Simulation summary

ScZr2P2 [P4/mbm] / r²SCAN / unscreened plasma frequency: 1.94 eV / rms electron group velocity at EF: 2.46 ×10⁵ m/s / product of resistivity and mean free path: 33.6 ×10⁻¹⁶ Ω m² / plasma frequency along the direction where it is lowest: 1.42 eV / maximum plasma energy ħω_p: 2.71 eV / product of bulk resistivity and mean free path (ρ0λ) along the optimal axis: 17.8 ×10⁻¹⁶ Ω m²
Mg2AgAu2 [C2/m] / r²SCAN / interband contribution to ε2 at 0.5 eV: 58 / interband contribution to ε2 at 0.75 eV: 40 / interband contribution to ε2 at 1 eV: 23 / interband contribution to ε2 at 1.25 eV: 15 / interband contribution to ε2 at 1.5 eV: 13 / interband contribution to ε2 at 2 eV: 13
Cs3Pu3SbS8 [R-3m] / r²SCAN+rVV10 / unscreened plasma frequency: 0.28 eV / rms electron group velocity at EF: 0.35 ×10⁵ m/s / product of resistivity and mean free path: 302 ×10⁻¹⁶ Ω m² / plasma frequency along the direction where it is lowest: 0.06 eV / maximum plasma energy ħω_p: 0.34 eV / product of bulk resistivity and mean free path (ρ0λ) along the optimal axis: 215 ×10⁻¹⁶ Ω m²
CdSn2O2BrCl [Cm] / r²SCAN+rVV10 / shortest Sn–O bond length: 2.15 Å / shortest Cd–O bond length: 2.26 Å / shortest Cd–Cl bond length: 2.62 Å / shortest Cd–Br bond length: 2.76 Å
CsK3Cu2P2 [Pm] / HSE06 / calculated bandgap: 1.66 eV
Ni(NH3)2Br2 [C2/m] / r²SCAN+U+rVV10 / principal component of the electric field gradient at the nickel site: -13.7 ×10²¹ V/m² / nickel electric field gradient (EFG) asymmetry parameter: 0.01 / magnitude of the Ni quadrupole coupling constant: 53.8 MHz / highest zero-field quadrupole resonance frequency of the Ni nuclei: 26.9 MHz / principal component of the electric field gradient at the nitrogen site: -5.03 ×10²¹ V/m² / nitrogen electric field gradient (EFG) asymmetry parameter: 0.06
CoPt15Zn4 [P4/mmm] / r²SCAN / principal component of the electric field gradient at the cobalt site: -2.65 ×10²¹ V/m² / cobalt electric field gradient (EFG) asymmetry parameter: 0.00 / magnitude of the Co quadrupole coupling constant: 27.0 MHz / highest zero-field quadrupole resonance frequency of the Co nuclei: 5.78 MHz
Ba2TaNbO6 [Fm-3m] / r²SCAN (remark: metallic, and in good metals electrons carry most of the heat) / bulk-to-shear modulus ratio: 1.97 / longitudinal acoustic velocity: 6.09 km/s / shear-wave speed cs: 3.35 km/s / mean sound velocity vm: 3.74 km/s / TD: 464 K / κph,min: 1.2 W m-1 K-1
FePO4·H2O [C2/c] / r²SCAN+U / electron effective mass mn* (density of states): 19 mₑ / NC (300 K): 2.1e+21 cm^-3 / gap to the next-higher conduction band in the same spin channel: 0.00 eV / effective mass (holes): 2.6 mₑ / effective hole mass for density of states calculations: 2.6 mₑ / effective density of states at the valence band edge at 300 K: 1.1e+20 cm^-3
CaMg2Zn3 [P63/mmc] / r²SCAN / elastic modulus c11: 85.6 GPa / elastic modulus c12: 38.0 GPa / elastic modulus c13: 24.2 GPa / elastic modulus c33: 84.4 GPa / elastic modulus c44: 25.5 GPa
C36H26N8 [P-1] / r²SCAN+rVV10 / mean Bader basin volume V_Bader of C: 10.2 Å³ / mean Bader basin volume V_Bader of H: 6.6 Å³ / mean Bader basin volume V_Bader of N: 14.0 Å³
ScNiIr2 [P4/mmm] / r²SCAN / bulk elastic modulus: 229 GPa
LaMn3Ga4O12 [Im-3] / r²SCAN+U shifted to the HSE06 gap / lowest photon energy with direct absorption coefficient α_dir ≥ 10 μm⁻¹: 4.72 eV / direct absorption coefficient at 589 nm: 0.00 per μm / maximum theoretical PV efficiency for a 0.5-micrometer-thick absorber (direct absorption only): 0.0 %
LaPuNIBr2 [C2/m] / HSE06 / calculated bandgap: 2.42 eV
Mg2Au4Zn [C2/m] / r²SCAN / density of states at the Fermi level: 0.33 per eV per atom
La4As3S [Cmmm] / r²SCAN+rVV10 / modulus of rigidity (G): 45.2 GPa / elastic modulus (E): 113 GPa / Poisson ratio: 0.25 / theoretical density: 5.94 g/cm^3 / bulk modulus −V(∂P/∂V): 75.4 GPa / elastic anisotropy (universal index): 0.99
CsSb(PO4)2 [P-3] / r²SCAN / average Bader charge of Cs: 0.92 e / average Bader charge of Sb: 3.26 e / average Bader charge of P: 3.88 e / average Bader charge of O: -1.49 e
Zr11Ni4Zn9 [Cmmm] / r²SCAN / ρλ product along the least favorable axis: 57.0 ×10⁻¹⁶ Ω m² / spin polarization P of the electric current: 8 %
Sc3HfGeSi7 [Pmm2] / r²SCAN / interband contribution to ε2 at 0.5 eV: 51 / interband contribution to ε2 at 0.75 eV: 36 / interband contribution to ε2 at 1 eV: 26 / interband contribution to ε2 at 1.25 eV: 24 / interband contribution to ε2 at 1.5 eV: 24 / interband contribution to ε2 at 2 eV: 22
MnRh14Zn [Amm2] / r²SCAN / calculated bandgap: 0.00 eV
Ag2MnAuCl8 [P-1] / r²SCAN+U / formation energy: -0.77 eV per atom
BaMg2(PO4)2 [P-3] / r²SCAN / effective mass of holes in the c direction: 5.2 mₑ
Ca2Ag6P5 [I4/mmm] / r²SCAN / bare intraband plasma frequency ħω_p: 3.10 eV / lowest bare plasma energy over all polarisations: 2.67 eV / lowest plasmon energy ħω_pl: 13.68 eV / solar energy absorption of an opaque layer: 60 % / light transmittance τv of a 10 nm layer: 43 % / hyperbolic window width: 0.00 eV
RbCaRhCl6 [P312] / r²SCAN+rVV10 / hole effective mass in the ab plane: 13 mₑ / effective mass of holes in the c direction: 11 mₑ
RuRh2Ga3 [P-3m1] / r²SCAN / ruthenium 4d density of states at the Fermi energy per eV per ruthenium atom: 0.43 / rhodium 4d density of states at the Fermi energy per eV per rhodium atom: 0.21 / gallium 4s density of states at the Fermi energy per eV per gallium atom: 0.029 / gallium 4p density of states at the Fermi energy per eV per gallium atom: 0.075
Y4InSe3 [Cmmm] / r²SCAN+rVV10 / atomic volume: 25.2 A^3/atom
alpha-ditin pyrophosphate / r²SCAN / elastic modulus c46: 0.3 GPa
B2 CoGa [Pm-3m] / r²SCAN / density of states at the Fermi level: 0.31 per eV per atom
Na6Pb3P4S16 [R3m] / HSE06 / calculated bandgap: 3.28 eV; vs experimental value: Na6Pb3P4S16 (β, cubic): band gap = 2.57 eV
Ca2Pt4Ga3Sn [P-4m2] / r²SCAN / average Bader charge of Ca: 1.47 e / average Bader charge of Pt: -1.23 e / average Bader charge of Ga: 0.47 e / average Bader charge of Sn: 0.59 e
FeSi-type osmium monosilicide [P2_13] / r²SCAN / rate of change of the band gap with pressure: 0.2 meV/GPa / calculated derivative of the band gap with respect to ln V: -0.05 eV / calculated volume deformation potential of the minimum direct band gap: -0.56 eV / bulk modulus −V(∂P/∂V): 224 GPa
Li4SrYb2P4 [Immm] / r²SCAN / unscreened plasma frequency: 1.24 eV / rms electron group velocity at EF: 1.45 ×10⁵ m/s / product of resistivity and mean free path: 92.6 ×10⁻¹⁶ Ω m² / plasma frequency along the direction where it is lowest: 0.18 eV / maximum plasma energy ħω_p: 1.86 eV / product of bulk resistivity and mean free path (ρ0λ) along the optimal axis: 51.3 ×10⁻¹⁶ Ω m²